{"formula": "amorphous La2O3", "case": "reaction La-O + NH3 → La-NH2 + H-O of one molecule with one La-O bond, at one 2.34 Å bond picked as typical, with the attacked La bonded to 7 O, and the leaving O to 4 La at angles of 96°, 102° and 102° to the bond, at the transition state", "xc": "r2SCAN+rVV10", "remark": "a learned potential made the glass; other bonds change too; the attacked bond doesn't fully break; a higher saddle may lie on the way", "atoms-in-molecules (AIM) charge on the La undergoing attack [e]": 2.06, "Bader charge on the leaving O atom [e]": -1.35, "Bader charge of the nitrogen from the molecule [e]": -1.32, "transferred-H Bader charge [e]": 0.51}
{"formula": "amorphous La2Si2O7", "case": "reaction La-O + HBr → La-Br + H-O of one molecule with one La-O bond, at one 2.64 Å bond picked for a low product, with the attacked La bonded to 9 O, and the leaving O to 3 La at angles of 95° and 138° to the bond, before the molecule comes", "xc": "r2SCAN+rVV10", "remark": "a learned potential made the glass", "atoms-in-molecules (AIM) charge on the La undergoing attack [e]": 2.23, "Bader charge on the leaving O atom [e]": -1.31}